DFT results

r2SCAN ΔSCF on r2SCAN+rVV10 geometries predicts that a Ti atom (bonded to 4 O, and to N of the surface) of intact adsorbed Ti(OMe)4 on β-Si3N4(0001) with 6.0 NH2 and 6.0 NH per nm² (coverage 0.67 per nm²) (remark: its lab check passed, but had no case like this; its calibration, in a metal, may not carry over; less sure, as electrons probably drifted into a level that the hole pulls down; less sure for a transition metal in a compound) has a Ti 2p3/2 binding energy (referenced to the vacuum level of the adsorbate-free surface, calibrated to one measured line) of 461.34 eV.
rev-vdW-DF2//r2SCAN+rVV10 predicts that the reaction CoH* + Cl* → CoHCl(g) at the added Co atom (originally bonded to 4 Cl) on CoCl2(10-14) with one added CoCl2 unit (1.49 nm² cell) (remark: not checked against measurements; a structure isn't fully relaxed; its electronic state is in doubt) has an energy to desorb the etch product of 2.11 eV.
r2SCAN+rVV10 with HSE06 band edges gives interstitial W in MgZnSe2 (space group P-4m2) (an ordered alloy) (remark: a lower state may be missing; such peaks were too low in GaN) an Eem (radiative h⁺ capture, initial charge +1) of 1.35 eV.
r2SCAN+rVV10 gives the reaction O-Co(C5H5)* + H2S → O-Co(SH)* + CpH (co-reactant's ligand exchange; following O-H* + CoCp2 → O-Co(C5H5)* + CpH; the grafted Co is bonded to one O and one OH of the surface) on α-cristobalite SiO2(101) surface with a single-silanol density of 4.9 nm⁻² (1.63 nm² cell) (remark: not checked against measurements; its electronic state is in doubt; the reference surface isn't in its lowest form) a pre-reaction adsorption energy, negative when bound of -1.05 eV, an energy of reaction between isolated reactants and isolated products of 0.18 eV, a reaction energy from separated reactants to separated products, best site found of 0.04 eV and an energy change from separated reactants to products still adsorbed on the surface of -0.87 eV.
HSE06 on r2SCAN geometries gives a Zn atom (bonded to 5 O; to 4 O without the defect; 2.44 Å from the defect) at interstitial H (charge -1; as a hydroxyl; nearest metals Zn at 2.2 Å, Zn at 2.4 Å, Zn at 2.5 Å, Zn at 2.6 Å and Zn at 2.7 Å) in amorphous Ga-Zn mixed oxide with a molar Ga-to-Zn ratio of 1:2 (remark: such values missed their lab check; a learned potential made the glass; metals trap two of the electrons, and in HSE06 such forms are almost never as stable as charge +1; includes a lasting rearrangement of the glass) a C_Q(⁶⁷Zn) of 11.1 MHz.
HSE06 gives a pair made of Mn at the Ga position and B at the Ga position in α-GaN (charge +2, spin 1, about Cs symmetry, nucleus: Ga with 4 N at 1.93 to 2.02 Å, 3.2 Å from the atom with the most spin, mean of 2 alike) (remark: the isotropic part lacks core polarization) a smallest-magnitude principal value of the ⁶⁹Ga hyperfine tensor of 18.9 MHz, a middle principal value of A(⁶⁹Ga) by magnitude of 19.0 MHz and a gallium-69 hyperfine parameter along the principal axis of strongest coupling of 23.5 MHz.
PBEsol predicts that a supported 5-atom Pd cluster on hydroxylated m-HfO2(-111) bearing 2.3 terminal and 2.3 bridging OH groups per square nanometre (lowest form found, unreacted with the surface) (remark: the same calculation in r2SCAN+rVV10 missed its lab check; a cluster reacted with the surface in this method) has an energy gain per atom on clustering of isolated adatoms (positive if clustering is favourable) of 0.18 eV, an energy per atom relative to the bulk metal of 1.59 eV, an Eb/n relative to isolated gas-phase atoms (positive = bound) of 2.86 eV and a dissociation energy into adsorbed 3-atom and 2-atom clusters of 1.90 eV.
PBEsol on r2SCAN geometries gives Ta migration by the interstitial mechanism in HfB2 (space group P6/mmm) (remark: not checked against measurements; a lower path may be missing) a migration energy in the (001) plane of 1.65 eV, an Em (3D), upper bound of 2.20 eV and an Em for the direct interstitial mechanism, solute never residing on a host site of 1.85 eV.